First-principles data

Calculations on Ba<sub>4</sub>CaMn<sub>2</sub>MoO<sub>12</sub> in R3m, no. 160 with r2SCAN+U yield a vibrational Helmholtz energy A<sub>vib</sub> at 50 K of 59 meV atom⁻¹, a vibrational Helmholtz energy A<sub>vib</sub> at 100 K of 56 meV atom⁻¹, a vibrational Helmholtz energy A<sub>vib</sub> at 200 K of 43 meV atom⁻¹, a vibrational Helmholtz energy A<sub>vib</sub> at 298 K of 22 meV atom⁻¹, a vibrational Helmholtz energy A<sub>vib</sub> at 600 K of -79 meV atom⁻¹ and a vibrational Helmholtz energy A<sub>vib</sub> at 1000 K of -269 meV atom⁻¹.
With r2SCAN+U, we obtain for Sr4CoNbO8 in Cmmm a mean on-site interatomic force constant (IFC) for Sr of 121 N/m, a mean on-site interatomic force constant (IFC) for Co of 438 N/m, a mean on-site interatomic force constant (IFC) for Nb of 527 N/m and a mean on-site interatomic force constant (IFC) for O of 188 N/m.
With r2SCAN, we obtain for Na2TiO3 in C2/c a calculated direct band gap of 4.25 eV.
With r2SCAN, we obtain for GaO<sub>4</sub>ScZn in R3m, no. 160 (remark: signs depend on the cell's orientation) a piezoelectric strain constant d15 of 3.6 pC/N, a piezoelectric strain constant d22 of 1.8 pC/N, a piezoelectric strain constant d31 of 1.2 pC/N and a piezoelectric strain constant d33 of -2.8 pC/N.
Calculations on GeSbSe in Pnna, no. 52 (temperature: 600 K) with r2SCAN+rVV10 yield a phononic part of the thermal conductivity of 0.92 W/mK, an isotope-pure lattice thermal conductivity (LTC) of 0.93 W/mK, a polycrystalline lattice thermal conductivity (100 nm grain size) of 0.69 W/mK, a phonon thermal diffusivity of 0.67 mm²/s, a constant-volume heat capacity of 1.38 MJ/(m³ K) and a C<sub>v</sub>-weighted anharmonic phonon linewidth as % of frequency of 3.2.
Calculations on LiNbO3-type LiOsO3 in R3c (at 600 K) with r2SCAN yield a phononic part of the thermal conductivity of 7.9 W/mK, an isotope-pure lattice thermal conductivity (LTC) of 7.9 W/mK, a polycrystalline lattice thermal conductivity (100 nm grain size) of 5.8 W/mK, a phonon thermal diffusivity of 2.0 mm²/s, a constant-volume heat capacity of 3.89 MJ/(m³ K) and a C<sub>v</sub>-weighted anharmonic phonon linewidth as % of frequency of 3.9.
Calculations on As<sub>2</sub>Ba<sub>2</sub>O<sub>9</sub>Te in P-1, no. 2 with r2SCAN yield a band center of the strongest IR absorption of 671 cm⁻¹, a maximum IR mode intensity of 1116 km/mol, a total IR intensity of 8828 km/mol and a highest polar LO phonon frequency of 917 cm⁻¹.
Calculations on Cs<sub>4</sub>O<sub>10</sub>Pa<sub>3</sub> in I4/mmm, no. 139 (temperature: 600 K) with r2SCAN (remark: metallic, and in good metals electrons carry most of the heat; the lattice part leaves out scattering by electrons, so may be too high) yield an a-axis lattice thermal conductivity of a single 100 nm grain of 2.0 W/mK, a lattice thermal conductivity along the b axis within a single 100 nm grain of 2.0 W/mK and a lattice thermal conductivity κ<sub>L</sub> of an individual 100 nm crystallite along the c axis of 0.58 W/mK.
With r2SCAN, we obtain for Rb2CeO3 in C2/m (at 300 K) an a-axis lattice thermal conductivity of a single 100 nm grain of 1.5 W/mK, a lattice thermal conductivity along the b axis within a single 100 nm grain of 1.2 W/mK and a lattice thermal conductivity κ<sub>L</sub> of an individual 100 nm crystallite along the c axis of 0.86 W/mK.
Calculations on half-Heusler RhSnTa with HSE06 with spin–orbit coupling yield an intrinsic Seebeck coefficient at 900 K of -360 μV/K.
Calculations on ErFMoO<sub>4</sub> in P2<sub>1</sub>/c, no. 14 with r2SCAN yield a mean on-site interatomic force constant (IFC) for Er of 224 N/m, a mean on-site interatomic force constant (IFC) for Mo of 945 N/m, a mean on-site interatomic force constant (IFC) for O of 267 N/m and a mean on-site interatomic force constant (IFC) for F of 110 N/m.
With r2SCAN, we obtain for Ca<sub>2</sub>O<sub>9</sub>V<sub>2</sub> in C2/c, no. 15 an average volume per atom of 15 A^3/atom.